With DFT (PBEsol), we obtain for the hafnium titanium niobium nitride HfTiNbN3 (space group C2) a density of states within about 0.4 eV of the Fermi energy of 0.376 states/eV per atom.
Calculations on the (010) face of silica (SiO2) (space group Cc) (13.1 Å film) with LAK (remark: doubtful: it includes the strain energy of another functional's geometry) yield a surface energy per unit area of 1.98 J/m2. In the lab, SiO2 (amorphous) shows a mean surface energy of 0.259 J/m² (296 K, heat of solution).
With DFT (PBEsol), we obtain for the cadmium zirconium nitride CdZrN2 (space group R-3m) a second-order elastic constant C33 of 280.6 GPa, a second-order elastic constant C44 of 24.77 GPa and a Voigt-Reuss-Hill Poisson ratio ν_VRH of 0.347.
With PBE+D3(BJ), we obtain for copper(I) iodide (CuI) (space group P3m1) a lattice parameter a of 4.078 angstrom and a cell parameter along the c axis of 21.24 angstrom.